Cs2TcCl2F4 (space group C2/m) by r²SCAN+rVV10 → magnetic moment 0.00 μB per atom
magnesium hexafluorotitanate (space group R-3, No. 148) by r2SCAN → elastic stiffness C15 -2.2 GPa
La2PdCu4Ge3 (space group P-4m2, No. 115) by r2SCAN → bare intraband plasma frequency ħω_p 3.91 eV, minimum unscreened plasma energy over polarizations 3.01 eV, ħω of the lowest plasmon 14.07 eV, plasmonic quality factor −ε1/ε2 at 633 nm 0.08, solar absorptance αs (opaque) 43 %, fraction of daylight transmitted by a 10-nm-thick film 29 %
ZrCuZn11 (space group C2/m) by r2SCAN → Zr 4d PDOS at EF (states/eV/Zr atom) 0.76, Cu 3d PDOS at EF (states/eV/Cu atom) 0.046, Zn 3d PDOS at EF (states/eV/Zn atom) 0.005
CaY2Te3 (space group P-3m1, No. 164) by r²SCAN+rVV10 → fraction of daylight transmitted by a 10-nm-thick film 82 %, spectral extent of optical hyperbolicity 0.51 eV, mean ε2 over 800–2500 nm (interband only, no Drude term) 12
Sr2Ni3N2 (space group Cmce) by r2SCAN → g(EF) 0.37 per eV per atom
HfTiInN (space group P-3m1, No. 164) by r2SCAN → ε′(633 nm) 2.9, imaginary part of the relative permittivity at 633 nm 24
MnNi5P (space group P4/mmm) by r2SCAN → μ_Mn 3.68 μ_B